DFT results

HSE06 with spin-orbit coupling run on Ag1 Bi5 Nb4 O18 in Cm finished: calculated band gap = 3.21 eV